Computed values

We ran DFT-r2SCAN on PdGe (P4/nmm, #129) (remark: doubtful: it includes the strain energy of another functional's geometry) and found that its formation energy is -0.4 eV/atom.

When CuPt2Ta (I4/mmm, #139) is calculated with DFT (LDA), the formation energy is -0.6 eV/atom.

We ran MACE-MPA-0 (machine-learned potential) on Sn6STe5 (P-3m1, #164) and found that its formation energy is -0.3 eV/atom.

We ran rev-vdW-DF2 on Nb2TiHfSe8 (C2/m, #12) (remark: doubtful: it includes the strain energy of another functional's geometry) and found that its formation energy is -1.0 eV/atom.